r2SCAN gives monoclinic K2U2O7 (P2_1/c, #14) a spontaneous electric polarisation (P_s) of 0.0 μC/cm2.
r2SCAN predicts that Sr2PrCu2GaO7 (Ima2) (remark: 4f levels left out) has a spontaneous electric polarisation (P_s) of 23.3 μC/cm2, a ferroelectric switching barrier (upper bound) of 45.3 meV atom⁻¹, an upper limit on the depth of the polar energy well of 45.3 meV atom⁻¹, an intrinsic coercive field E_c (upper bound) of 36.2 MV/cm and an E_nonpolar − E_polar of 45.3 meV atom⁻¹.
r2SCAN+U gives orthorhombic SrNiF4 (Cmc2_1, #36) a spontaneous electric polarisation (P_s) of 12.5 μC/cm2, a ferroelectric switching barrier (upper bound) of 39.5 meV atom⁻¹, an upper limit on the depth of the polar energy well of 39.5 meV atom⁻¹, an intrinsic coercive field E_c (upper bound) of 57.9 MV/cm and an E_nonpolar − E_polar of 39.5 meV atom⁻¹.
r2SCAN predicts that triclinic Cu2WO4 (P-1, #2) has a spontaneous electric polarisation (P_s) of 0.0 μC/cm2.
r2SCAN+rVV10 predicts that orthorhombic HgGeSe (Pmn2_1, #31) has a spontaneous electric polarisation (P_s) of 31.3 μC/cm2, a ferroelectric switching barrier (upper bound) of 29.5 meV atom⁻¹, an upper limit on the depth of the polar energy well of 7.7 meV atom⁻¹, an intrinsic coercive field E_c (upper bound) of 10.0 MV/cm and an E_nonpolar − E_polar of 29.5 meV atom⁻¹.
r2SCAN+U predicts that monoclinic Bi2FeGaO6 (Cm, #8) has a spontaneous electric polarisation (P_s) of 155 μC/cm2, a ferroelectric switching barrier (upper bound) of 204 meV atom⁻¹, an upper limit on the depth of the polar energy well of 204 meV atom⁻¹, an intrinsic coercive field E_c (upper bound) of 31.2 MV/cm and an E_nonpolar − E_polar of 204 meV atom⁻¹.
r2SCAN predicts that Y2MgRhO6 (R3) has a spontaneous electric polarisation (P_s) of 53.4 μC/cm2, a ferroelectric switching barrier (upper bound) of 20.7 meV atom⁻¹, an upper limit on the depth of the polar energy well of 1.3 meV atom⁻¹, an intrinsic coercive field E_c (upper bound) of 22.1 MV/cm and an E_nonpolar − E_polar of 1.3 meV atom⁻¹.
r2SCAN gives Al5C3N (P63mc) a spontaneous electric polarisation (P_s) of 106 μC/cm2, a ferroelectric switching barrier (upper bound) of 269 meV atom⁻¹, an upper limit on the depth of the polar energy well of 269 meV atom⁻¹, an intrinsic coercive field E_c (upper bound) of 84.9 MV/cm and an E_nonpolar − E_polar of 269 meV atom⁻¹.